Calculated properties

Calculations on MoRu2Ni (P-6m2) (at 3 GPa) with DFT (r2SCAN) yield a V/N of 13.3 Å³/atom.
With r2SCAN+rVV10, we obtain for ScZr4 (I4/m) a V/N of 23.1 Å³/atom.